otherwise hydrogen-passivated GaN(0001) with an in-plane strain of −3.0%, reaction NH2* + H* → NH3(g) (recombinative desorption) at two neighbouring top atoms (Ga-NH2 and Ga-H), θ(H) = 3/4, in-plane cell area 0.99 nm² | r2SCAN+rVV10 (remark: the surface rearranged as it relaxed) | q_Bader of the reacting H atom at the TS: 0.13 e | q_Bader of the reacting N atom at the TS: -1.21 e